rev-vdW-DF2 on r2SCAN+rVV10 geometries run on amorphous Zr2Al2O7 network, one Ar atom, at one cell's lowest site, centred 2.15 Å from the nearest atom of the undisturbed glass, closest contact Ar to O 2.60 Å (remark: not checked against measurements; a learned potential made the glass) finished: solution energy (from the free gas, negative if bound) = 1.35 eV
DD-PBE0 on r2SCAN geometries run on amorphous Si2N2O with one added Zn atom, charge +1, Fermi level at mid-gap, mean over cells' lowest sites (remark: not checked against measurements; a learned potential made the glass; the guest binds to a flaw of the glass in some cells) finished: solution energy (against a free Zn atom) = 0.64 eV
PBEsol on r2SCAN geometries run on tetragonal iridium dioxide (IrO2) in P42/mnm, No. 136, O-site Bi (remark: not checked against measurements) finished: solution energy (against bulk Bi and O2) = 8.78 eV
RPBE on r2SCAN geometries run on orthorhombic iridium monosilicide (IrSi) in Pnma, No. 62, Ir-site Zr (remark: not checked against measurements; may not be converged with the cell's size) finished: solution energy (against bulk Zr and bulk Ir) = 0.41 eV
PBE0-D3(BJ) on r2SCAN+rVV10 geometries run on amorphous As2Se3 network, one H2O molecule, at one cell's lowest site, centred 1.5 Å from the nearest atom of the undisturbed glass, closest contact H to Se 2.37 Å (remark: not checked against measurements; a learned potential made the glass) finished: solution energy (from the free gas, negative if bound) = -0.55 eV
r2SCAN+rVV10 on r2SCAN geometries run on Mn interstitial in hydrogenated amorphous silicon nitride (a-SiN:H, 20 at.% H), charge +3, Fermi level at mid-gap, mean over cells' lowest sites (remark: not checked against measurements; the glass is a bond-switching model; the guest binds to a flaw of the glass in some cells) finished: solution energy (against bulk Mn) = 4.18 eV, solution energy (against a free Mn atom) = 0.72 eV
RPBE on r2SCAN geometries run on hexagonal vanadium mononitride (VN) in P-6m2, No. 187, N-site Ni (remark: not checked against measurements) finished: solution energy (against bulk Ni and N2) = 6.81 eV
RPBE on r2SCAN geometries run on an extra Mg atom in amorphous Ru37Ta37N26, relaxed from the largest voids, mean over sites (remark: not checked against measurements; a learned potential made the glass) finished: solution energy (against bulk Mg) = 0.63 eV
r²SCAN run on hexagonal hafnium (Hf) in P63/mmc, No. 194, substitutional Y impurity (remark: not checked against measurements) finished: solution energy (against bulk Y) = 0.48 eV
r²SCAN run on cubic rhodium metal (Rh) in Fm-3m, No. 225, substitutional Bi impurity (remark: not checked against measurements) finished: solution energy (against bulk Bi) = 0.88 eV
RPBE on rescaled r2SCAN geometries run on tetragonal titanium trialuminide (TiAl3) in I4/mmm, No. 139, sulfur trapped by the aluminum vacancy, the lowest of the inequivalent Al sites, S next to 4 Ti and 8 Al, including the vacancy's formation, S taken from S2 gas, removed Al referred to the pure element (remark: not checked against measurements) finished: solution energy (without zero-point energy) = -0.35 eV, solution energy (with zero-point energy from r2SCAN) = -0.33 eV
PBEsol on r2SCAN geometries run on trigonal tantalum hemicarbide (Ta2C) in P-3m1, No. 164, interstitial Cr atom (remark: not checked against measurements) finished: solution energy (against bulk Cr) = 4.86 eV
r²SCAN run on tetragonal N5 Ta4 in I4/m, No. 87, interstitial Li atom (remark: not checked against measurements) finished: solution energy (against bulk Li) = -1.17 eV
RPBE on r2SCAN geometries run on tetragonal dimolybdenum nitride (Mo2N) in I41/amd, No. 141, interstitial Os atom (remark: not checked against measurements; the host's order may not be its lowest; the perfect host can distort, which makes this less sure; a lower, disordered structure isn't counted) finished: solution energy (against bulk Os) = 5.79 eV
PBEsol on r2SCAN geometries run on RhAl in Pm-3m, Re on Rh's site, rich limits set by the pure elements or spontaneous vacancies, ignoring other compounds (remark: not checked against measurements) finished: solution energy (Rh-rich, Re from bulk Re) = 1.81 eV, solution energy (Al-rich, Re from bulk Re) = -0.13 eV
r²SCAN run on hexagonal Al1 C1 Ti2 in P63/mmc, No. 194, Al-site In (remark: not checked against measurements) finished: solution energy (against bulk In and bulk Al) = 0.07 eV
r²SCAN run on Ta interstitial in hydrogenated amorphous silicon nitride (a-SiN:H, 20 at.% H), charge +3, Fermi level at mid-gap, mean over cells' lowest sites (remark: not checked against measurements; the glass is a bond-switching model; the glass settled further in some cells) finished: solution energy (against bulk Ta) = 4.99 eV, solution energy (against a free Ta atom) = -2.93 eV
PBEsol on r2SCAN geometries run on amorphous Ru37Ta37N26 with one added Y atom, relaxed from the largest voids, mean over sites (remark: not checked against measurements; a learned potential made the glass) finished: solution energy (against bulk Y) = -0.78 eV
r²SCAN run on hexagonal tantalum mononitride (TaN) in P-6m2, No. 187, interstitial Br atom, most stable site, Br takes a site of N and pushes that atom out, Br next to 6 N and 6 Ta, host N displaced off the lattice sites, Br taken from Br2 gas (remark: not checked against measurements; the small cell strains the interstitial, raising its energy) finished: solution energy (without zero-point energy) = 11.79 eV, solution energy (with zero-point energy) = 11.84 eV
PBEsol on r2SCAN geometries run on trigonal ditantalum nitride (Ta2N) in P-31m, No. 162, N-site Rh, the lowest of the inequivalent sites (remark: not checked against measurements) finished: solution energy (against bulk Rh and N2) = 7.14 eV
r2SCAN+rVV10 on r2SCAN geometries run on amorphous MgSiO3 with one added Rh atom, charge +3, Fermi level at mid-gap, mean over cells' lowest sites (remark: not checked against measurements; a learned potential made the glass) finished: solution energy (against bulk Rh) = 4.99 eV, solution energy (against a free Rh atom) = -0.80 eV
optB86b-vdW on r2SCAN geometries run on ZrSi2 in Cmcm, Pt on Zr's site, rich limits set by the pure elements or spontaneous vacancies, ignoring other compounds (remark: not checked against measurements) finished: solution energy (Zr-rich, Pt from bulk Pt) = 2.52 eV, solution energy (Si-rich, Pt from bulk Pt) = 0.51 eV
DD-PBE0 on r2SCAN geometries run on interstitial Ir atom in porous organosilicate glass (SiCOH) with two methyls per three Si atoms, charge -1, Fermi level at mid-gap, mean over cells' lowest sites (remark: not checked against measurements; the glass is a bond-switching model) finished: solution energy (against a free Ir atom) = 0.18 eV
optB86b-vdW on r2SCAN geometries run on NbSi2 in P6222, Be on Si's site (remark: not checked against measurements) finished: solution energy (against bulk Be and bulk Si) = 0.77 eV
PBEsol on r2SCAN geometries run on an extra Ru atom in amorphous GeSe, charge -1, Fermi level at mid-gap, mean over cells' lowest sites (remark: not checked against measurements; a learned potential made the glass; charge or spin leaves the guest in some cells; an electronic state is unsure) finished: solution energy (against bulk Ru) = -0.24 eV, solution energy (against a free Ru atom) = -8.01 eV
PBE0-D3(BJ) on r2SCAN+rVV10 geometries run on amorphous ZrSiO4 network, one Kr atom, at one cell's lowest site, centred 2.76 Å from the nearest atom of the undisturbed glass, closest contact Kr to O 3.09 Å (remark: not checked against measurements; a learned potential made the glass; bonds of the glass change) finished: solution energy (from the free gas, negative if bound) = 0.09 eV
optB86b-vdW on r2SCAN geometries run on TiAlN2 in I41/amd, interstitial Pd, an ordered alloy (remark: not checked against measurements) finished: solution energy (against bulk Pd) = 8.80 eV
RPBE on r2SCAN geometries run on amorphous W36Si14N50 with one added Al atom, relaxed from the largest voids, mean over sites (remark: not checked against measurements; a learned potential made the glass; the glass settled further at some sites; an estimate, as the glass settled further at some sites) finished: solution energy (against bulk Al) = -0.58 eV
RPBE on r2SCAN geometries run on orthorhombic titanium disilicide (TiSi2) in Cmcm, No. 63, Si-site Y, the lowest of the inequivalent sites, rich limits set by the pure elements or spontaneous vacancies, ignoring other compounds (remark: not checked against measurements) finished: solution energy (Ti-rich, Y from bulk Y) = 1.37 eV, solution energy (Si-rich, Y from bulk Y) = 2.06 eV
PBEsol on r2SCAN geometries run on an extra La atom in amorphous Si4O5N2, charge +2, Fermi level at mid-gap, mean over cells' lowest sites (remark: not checked against measurements; a learned potential made the glass; charge or spin leaves the guest in some cells) finished: solution energy (against bulk La) = -0.74 eV, solution energy (against a free La atom) = -5.49 eV
r²SCAN run on hexagonal niobium mononitride (NbN) in P-6m2, No. 187, interstitial Au atom (remark: not checked against measurements; it pushes an atom of N off its site) finished: solution energy (against bulk Au) = 13.21 eV
optB86b-vdW on r2SCAN geometries run on RuTi in Pm-3m, Au on Ru's site, rich limits set by the pure elements or spontaneous vacancies, ignoring other compounds (remark: not checked against measurements) finished: solution energy (Ru-rich, Au from bulk Au) = 1.49 eV, solution energy (Ti-rich, Au from bulk Au) = -0.03 eV